| Compound | Symmetry | Method | Result |
|---|---|---|---|
| As2AuSm | Cmce | DFT-r2SCAN | average imaginary part of the interband relative permittivity (800–2500 nm) 15 |
| La2SnN | Cccm | r2SCAN+rVV10 | main component V_zz of the EFG tensor at La 23.3 ×10²¹ V/m²; EFG asymmetry (La) 0.65; magnitude of C_Q(La) 116 MHz; highest ν_NQR(La) 23.7 MHz; main component V_zz of the EFG tensor at Sn -19.2 ×10²¹ V/m²; EFG asymmetry (Sn) 0.64 |
| C18H8CuF4N2O4 | P-1 | r2SCAN+rVV10 | magnetization M 0.03 Bohr magnetons per atom |
| Dy2Zn17 | R-3m | DFT-r2SCAN | mean atoms-in-molecules (AIM) basin volume for Dy 17.5 Å3; mean atoms-in-molecules (AIM) basin volume for Zn 15.1 Å3 |
| Au3In | Pmmn | DFT-r2SCAN | real dielectric function ε_1(633 nm) -8.1; ε″(633 nm) 10 |
| CaGeIr | P21/c | DFT-r2SCAN | plasma energy ħω_p 2.56 eV; root-mean-square Fermi velocity 4.01 ×10⁵ m/s; resistivity–mean free path product (ρλ) 32.1 ×10⁻¹⁶ Ω m²; lowest free-carrier plasma energy 1.87 eV; largest principal plasma frequency 2.87 eV; figure of merit ρλ along the optimal transport axis 26.8 ×10⁻¹⁶ Ω m² |
| CuGe4Pt2 | R-3m | DFT-r2SCAN | unscreened intraband plasma energy 6.04 eV; smallest principal Drude plasma energy ħω_p 5.00 eV; lowest-energy plasmon 17.30 eV; localized surface plasmon resonance quality factor −ε_1/ε_2 at 633 nm 0.70; solar absorptance at zero transmittance 31 %; daylight transmittance of a 10 nm film 26 % |
| Co3Sn4 | C2/m | DFT-r2SCAN | nearest-neighbour spacing d(Co–Co) 2.46 Å; Co–Sn nearest-neighbor distance 2.50 Å |
| At6CeNaRb2 | Fm-3m | r2SCAN+rVV10 | ΔE_f -1.35 eV atom⁻¹ |
| AlPtSr | P213 | DFT-r2SCAN | magnitude of C_Q(Al) 16.3 MHz; highest ν_NQR(Al) 4.88 MHz |
| Ba2PdCu3Ge4 | P-4m2 | DFT-r2SCAN | interband contribution to ε_2 at 3 eV 8.9; interband contribution to ε_2 at 5 eV 7.0 |
| CrMoNpO6 | P-31c | DFT-HSE06 | calculated E_g^dir 1.63 eV |
| H4Li2Rh | I4/mmm | DFT-r2SCAN | real dielectric function ε_1(633 nm) 1.2; ε″(633 nm) 9.6 |
| AsBa5Ga5 | P-6m2 | DFT-r2SCAN | nearest-neighbour spacing d(Ga–Ga) 2.66 Å; Ba–As nearest-neighbor distance 3.42 Å; Ba–Ga nearest-neighbor distance 3.42 Å |
| PtSiYb | Pnma | DFT-r2SCAN | PDOS(E_F) of ytterbium 5d orbitals per eV per atom of Yb 0.42; PDOS(E_F) of ytterbium 4f orbitals per eV per atom of Yb 1.45; PDOS(E_F) of platinum 5d orbitals per eV per atom of Pt 0.27; PDOS(E_F) of silicon 3p orbitals per eV per atom of Si 0.51 |
| BaPRbTe4 | P21/m | r2SCAN+rVV10 | P–Te nearest-neighbor distance 2.44 Å; Ba–Te nearest-neighbor distance 3.46 Å; Rb–Te nearest-neighbor distance 3.69 Å |